PBE gives NaEu3O2F3 (space group R3m) a largest atomic magnetic moment of 6.67 Bohr magnetons, a μ$_{0M}$ of 1.65 T and a magnetic energy difference ΔE = E$_{other}$ − E$_{FM}$ (lowest-energy other order) of 0.0 meV per magnetic atom.
r²SCAN predicts that beta-cristobalite SiO$_2$ (space group Fd$\bar{3}$m) has a volumetric mass density of 1.97 g/cm3, an energy relative to the most stable decomposition products of 25 meV atom⁻¹ and an atomisation energy per atom of 6.45 eV atom⁻¹. In experiments on SiO2 (Fd-3m), the density is 2.19 g/cm³ (β-cristobalite). In experiments on SiO2 (quartz, P3121), the cohesive energy is 446 kcal/mol (298 K).